First-principles data

- ZrCr3Al2C2 in P3m1, No. 156, Mn substitutional on Cr (site 1 of 3), 1 in 12: GGA-PBEsol (remark: doubtful) mean density of states in a window of roughly ±0.4 eV centred on EF 0.685 states/eV per atom, net magnetic moment of the simulation cell (spin only) 5.436 μ_B, largest atomic spin magnetic moment 1.671 μ_B
- T2-V5B2Si, Cl substitutional on B, 12.5% Cl: r²SCAN a-axis lattice constant 5.807 Å, unit cell dimension c 10.68 Å, d_avg (doped site to nearest atom) 2.315 Å, ΔV_atom/V_atom 1.427 %
- AuCuSn8 in C222, No. 21: PET-MAD-S 1.6 (machine-learned potential) (remark: without LO-TO splitting) ω_max(Γ) 152 1/cm
- (110)-oriented LiAsSe2 surface in C2/m, No. 12, 16.2 Å film: LDA (remark: doubtful: it includes the strain energy of another functional's geometry) surface formation energy 0.26 J m-2
- Ti3CN2 in P-3m1, No. 164, Mo substitutional on Ti (next to 6 N), 16.7% Mo: AM05 mean density of states in a window of roughly ±0.4 eV centred on EF 0.378 states/eV per atom
- MnBiInTe4 in R3m, No. 160, sheet, 1 layer: PBE+D3(BJ) (remark: doubtful) vacuum work function 4.91 eV
- NbMoSn2S5Se3 in Cm, No. 8: LDA formation enthalpy -0.64 eV/atom
- cubic perovskite SrHfO3, neutral O self-interstitial, 40-atom cell: GGA-PBE net magnetic moment of the simulation cell (spin only) 2 μ_B, largest atomic spin magnetic moment 0.848 μ_B
- RuO2 in P42/mnm, No. 136: LAK mean density of states in a window of roughly ±0.4 eV centred on EF 0.553 states/eV per atom
- Ni3Au2Cd3 in Pmmm, No. 47, neutral Au vacancy defect (next to 4 Cd and 8 Ni), 32-atom cell: r2SCAN+rVV10 mean density of states in a window of roughly ±0.4 eV centred on EF 0.616 states/eV per atom
- ordered WS1.5Te0.5 in Pmc21, No. 26, sheet, 2 layers: r2SCAN+D3(BJ) harmonic average of the effective mass of holes over crystal directions 1.682 m_0
- (010)-oriented Ta2O5 surface in Pmmn, No. 59, 6.5 Å film: HSE06@PBE valence band maximum below the vacuum level 6.82 eV